Computed values

SnWO₅ in Pm, No. 6 (-3.6% [001] uniaxial strain, lateral dimensions fixed) was studied in GGA-PBE (remark: doubtful), where its hole mass (harmonic mean over directions) equals 2.215 m_e and its energy relative to the unstrained cell equals 10.50 meV/atom. rhombohedral LaAlO3 in R-3c was studied in HSE06 hybrid DFT, where its calculated smallest direct gap equals 5.610 eV. Measurements on it find a band gap of 5.6 eV (perovskite). Within PBE+D2, rutile-type iron(II) fluoride ((001)-plane biaxial strain: +1%) is found to have a net moment of 0.00 μB/atom. When FeF2 (amorphous) is measured, the saturation moment per atom is 1.3 μB (film, approximate; saturated at high field, below 21 K, magnetization). Within r2SCAN meta-GGA, Cu₂CdSnO₄ in C2/m, No. 12 ((001)-plane biaxial strain: -1.5%) is found to have an energy relative to the unstrained cell of 4.798 meV/atom and a mean in-plane stress, positive in tension of -3.485 GPa. Within GGA-PBE, aluminum is found to have a density of states within about 0.2 eV of the Fermi level of 0.395 states/eV per atom, a mean Fermi velocity of 15.06 10⁵ m/s, a shear modulus (Hill average) of 31.54 GPa, a Young's modulus (Hill average) of 83.44 GPa, an elastic constant C11 of 114.4 GPa and an elastic constant C12 of 60.46 GPa. When it is measured, the shear modulus is 25.5 GPa (fcc), the Young's modulus is 68 GPa (wrought/cast), the C11 is 107 GPa (fcc, single crystal) and the C12 is 61.3 GPa (fcc). Within GGA-PBE, W₂MnGa₁₂ in Cm, No. 8 is found to have an energy of formation of -0.02 eV/atom. Ga3AlN4 in P3m1 (+2% biaxial strain in the (0001) plane) was studied in GGA-PBEsol, where its lattice constant a equals 3.228 Å, its lattice constant c equals 10.18 Å, its density equals 5.282 g/cm³, its mean distance to the nearest neighbour equals 1.944 Å, its shortest distance from Ga to its first shell of neighbours equals 1.961 Å and its longest distance from Ga to its first shell of neighbours equals 1.964 Å. Within r²SCAN+rVV10, AlBAs₂ in C2/m, No. 12 is found to have a density of states within about 0.2 eV of the Fermi level of 0.079 states/eV per atom.